Simulation summary

With r2SCAN meta-GGA, we obtain for ordered Ag₃In₀.₈Al₀.₂ (space group P4/mmm, tetragonal) a formation energy of -0.04 eV per atom.
With r²SCAN+rVV10, we obtain for RbTl₂LaI₆ (space group R3, rhombohedral) a formation energy of -1.29 eV per atom.
Calculations on Er2Mg2Ru (space group I4/mmm) with r2SCAN meta-GGA yield a formation energy of -0.32 eV per atom.
With r2SCAN meta-GGA, we obtain for Y₄Ni₃In₁₆ (space group P4/mmm, tetragonal) a formation energy of -0.41 eV per atom.
Calculations on NaBe₂(BO₃)F₂ (space group C2, monoclinic) with r2SCAN meta-GGA yield a formation energy of -2.99 eV per atom.
With r2SCAN meta-GGA, we obtain for Ta4VS8 (space group P63/mmc) a formation energy of -1.33 eV per atom.
With r²SCAN+rVV10, we obtain for C10H10Cl2CuN2 (space group P21/c) a formation energy of -0.13 eV per atom.
Calculations on Au₂Zn₃ (space group Cmcm, orthorhombic) with r2SCAN meta-GGA yield a formation energy of -0.21 eV per atom.
Calculations on V5Fe6Al (space group Immm) with r2SCAN meta-GGA yield a formation energy of -0.10 eV per atom.
With r2SCAN meta-GGA, we obtain for ZrNi₉Al₂ (space group P4/mmm, tetragonal) a formation energy of -0.42 eV per atom.
Calculations on CaNi₂Cu (space group R3̄m, rhombohedral) with r2SCAN meta-GGA yield a formation energy of -0.12 eV per atom.
With r2SCAN meta-GGA, we obtain for Ti5Rh6Ga (space group Immm) a formation energy of -0.84 eV per atom.
Calculations on KMnS₂ (space group C2/c, monoclinic) with r2SCAN meta-GGA yield a formation energy of -1.14 eV per atom.
With r2SCAN meta-GGA, we obtain for Rh₅CuZn₂B₂ (space group P4/mbm, tetragonal) a formation energy of -0.35 eV per atom.
With r2SCAN meta-GGA, we obtain for RhPdZnSn (space group F4̄3m, cubic) a formation energy of -0.46 eV per atom.
With r2SCAN meta-GGA, we obtain for Ti₈BiSb₂ (space group C2/m, monoclinic) a formation energy of -0.32 eV per atom.
Calculations on ScHfRh₂ (space group P4/mmm, tetragonal) with r2SCAN meta-GGA yield a formation energy of -0.99 eV per atom.
Calculations on Ti₂Zn₂Sn (space group Cmmm, orthorhombic) with r2SCAN meta-GGA yield a formation energy of -0.26 eV per atom.
Calculations on MnPd₅Ag₂ (space group I4/mmm, tetragonal) with r2SCAN meta-GGA yield a formation energy of -0.21 eV per atom.
With r2SCAN meta-GGA, we obtain for ordered HfSb₀.₅As₀.₅ (space group P6₃/mmc, hexagonal) a formation energy of -0.92 eV per atom.
Calculations on TlAlTe2 (space group C2/m) with r²SCAN+rVV10 yield a formation energy of -0.52 eV per atom.
Calculations on BeGa₂Te₄ (space group I4̄, tetragonal) with r²SCAN+rVV10 yield a formation energy of -0.41 eV per atom.
Calculations on Ta₂VFe₃ (space group R3̄m, rhombohedral) with r2SCAN meta-GGA yield a formation energy of -0.13 eV per atom.
Calculations on GaGeAt (space group Cmcm, orthorhombic) with r²SCAN+rVV10 yield a formation energy of -0.18 eV per atom.